Calculated properties

Formula & Space group & System & Method & Remark & Result \\
\hline
TaNbCu3Ru3 & P4mm & - & r²SCAN & - & atomic volume 14.0 Å^3/atom \\
ScAlN$_2$ & I4$_1$/amd, No. 141 & +1.5% biaxial strain in (001), no Poisson relaxation & optPBE-vdW & - & energy relative to the unstrained structure 5.941 meV per atom; average in-plane normal stress (+ tensile, − compressive) 6.196 GPa \\
Li$_3$VSe$_2$Te$_2$ & Cmm2, No. 35 & - & HSE06 & - & atomic volume 32.5 Å^3/atom \\
TiSiC$_2$ & P6$_3$mc, No. 186 & - & vdW-DF-cx & - & orientationally averaged effective hole mass (harmonic average) 0.644 m_0 \\
beta-TeO$_3$ & - & biaxial ε$_∥$ = +0.8%, (10-10) plane & PBEsol & - & computed min. direct gap 1.303 eV \\
HfTa$_2$N & P4/nmm, No. 129 & at a pressure of 2 GPa & HSE06 & - & computed electronic band gap 0.00 eV \\
Cd$_3$HgSeTe$_3$ & R3m, No. 160 & - & Stillinger-Weber (force field) & without LO-TO splitting & highest optical phonon frequency at Γ 234 1/cm \\
Ba$_2$Ca$_2$As$_2$O & I4/mmm, No. 139 & - & vdW-DF-cx & doubtful: it includes the strain energy of another functional's geometry & ΔE$_f$ -1.95 eV per atom \\
Sr4ZnCdBi4 & Cm & +2.4% biaxial strain in the (001) plane & r²SCAN & - & computed min. direct gap 0.328 eV \\
TiRhSn & P6$_3$/mmc, No. 194 & - & HSE06 & - & atomic volume 16.5 Å^3/atom \\
YPd$_2$Zn & Fm-3m, No. 225 & - & r²SCAN & - & ΔE$_f$ -0.74 eV per atom \\
Na$_2$CsNbO$_4$ & I-42m, No. 121 & - & PBEsol & - & conduction-band effective mass 0.61 m_0 \\
InGaSTe$_2$ & Cc, No. 9 & - & PBEsol & doubtful & ε(0) 13.4 \\
GeSi$_3$ & P-4m2, No. 115 & +1.6% uniaxial strain parallel to [100] & Tersoff (force field) & - & atomic volume 20.8 Å^3/atom \\
Sr$_2$Ir$_2$GaGe & P4mm, No. 99 & - & PBEsol & - & bulk modulus 52 GPa \\
Pt$_2$NiZn & Cmmm, No. 65 & - & PET-OMat-S (machine-learned potential) & - & bulk modulus 192 GPa \\
Sr$_3$GaO & Pm-3m, No. 221 & - & SevenNet-l3i5 (machine-learned potential) & without LO-TO splitting & highest optical phonon frequency at Γ 237 1/cm \\
TaAuAl & P-62m, No. 189 & - & PBEsol & - & lowest ω$_{opt}$(Γ) (< 0 if imaginary) 14.99 1/cm \\
Mg$_6$AlIn & P4/mmm, No. 123 & - & HSE06 & - & ΔE$_f$ -0.05 eV per atom \\
GeP & R3m & on the lattice of SiP & r2SCAN+D3(BJ) & - & DOS within ~0.2 eV of E$_F$ 0.020 states/eV per atom \\
WRh & Pmma, No. 51 & - & HISS & - & DOS within ~0.2 eV of E$_F$ 0.555 states/eV per atom; ⟨v$_F$⟩ 6.220 10⁵ m/s \\
Ag$_2$CdSe$_4$ & I4$_1$/a, No. 88 & - & PBEsol & - & ΔE$_f$ -0.06 eV per atom \\
CoNi$_2$Ga & P4/mmm, No. 123 & - & HSE06 & - & computed electronic band gap 0.00 eV \\
TiBr$_2$ & R3m, No. 160 & same cell size and shape as TiCl$_2$ & LC-ωPBE & - & computed electronic band gap 4.92 eV \\